Within HSE06, the (010) Ba1 Cr1 O4 Sr1 surface (P21/m, No. 11) (14.4 Å film) is found to have a magnetic moment per atom of 0.3 μB/atom.